Calculated properties

bare β-Ga2O3(010), reaction GaCl3* + pyridine(g) → GaCl3(py)* (py = pyridine) at a top Ga atom (originally bonded to 3 O), 1.37 nm² cell by RPBE//r2SCAN+rVV10 (remark: not checked against measurements; a state may be metastable; the surface is metastable, as it has a lower form) => energy of reaction for ligand uptake -0.16 eV
polar Pca2₁ phase of Hf₀.₅Zr₀.₅O₂ with 12.5 cat.% Al and F on 6.25% of anion sites, stress-free, one quasi-random Hf14Zr14Al4O60F4 cell, uniform polarization reversal with oxygen crossing the cation planes, through Pbcm by r2SCAN+rVV10 (remark: a more distorted form of the stress-free polar phase is lower) => mean distance moved by the anions relative to the cations 0.877 Å, effective charge per anion over the polarisation reversal path -1.91 e
ordinary-density a-SiO₂ constructed with a bond-switching algorithm, one Ne atom, at one cell's bottleneck, in a ring of 8 Si and 8 O atoms, centred 2.15 Å from the nearest atom of the undisturbed glass, closest contact Ne to O 2.43 Å by r2SCAN+rVV10 (remark: this method missed its lab check on average over such films; the glass is a bond-switching model) => Ea for permeation (highest transition state on the easiest route through the glass vs. the free gas) 0.38 eV, energy barrier for diffusion along the easiest path through the glass (highest point minus lowest-energy site) 0.54 eV, ZPE correction to the permeation barrier 0.02 eV
gaseous AlH⁺, doublet, cation of: aluminium monohydride by ωB97X-D3(BJ) => interatomic distance d(Al-H) 1.607 Å